Simulation summary

| Crystal | Symmetry | Method | E_f [eV/atom] |
|---|---|---|---|
| silver chromium titanium sulfide (Ag₃Cr₃TiS₈) | Cm | r2SCAN | -0.88 |
| Ba2CdSe3 | Pnma | r2SCAN+rVV10 | -1.87 |
| HfNbMn2 | I4/mmm | r2SCAN | -0.02 |
| barium chromium titanium oxide (Ba₃CrTi₂O₉) | C2/m | r2SCAN+U | -3.12 |
| mercury platinum bromide (HgPtBr₅) | C2/c | r2SCAN+rVV10 | -0.39 |
| intermetallic Ba₅PdAg | P2₁/m | r2SCAN | -0.24 |
| potassium plutonium bromide (KPuBr₅) | C2/c | r2SCAN+U | -1.68 |
| potassium sodium zirconium oxide (K₃NaZr₂O₆) | C2/m | r2SCAN | -2.75 |
| Li3Ba2HgSb4 | P-4m2 | r2SCAN+rVV10 | -0.89 |
| manganese iron silicide (MnFeSi₂) | Fm-3m | r2SCAN | -0.20 |
| Cm6OsO12 | R-3 | r2SCAN | -3.06 |
| scandium manganese boride (ScMnB₄) | P6/mmm | r2SCAN | -0.64 |
| AsSF | P2₁/m | r2SCAN+rVV10 | -1.06 |
| Sc₆C₂NS₂ | C2/m | r2SCAN | -1.53 |
| CaScCu2Ga2 | P-3m1 | r2SCAN | -0.50 |
| intermetallic BaZn₂In₂ | I4/mmm | r2SCAN | -0.38 |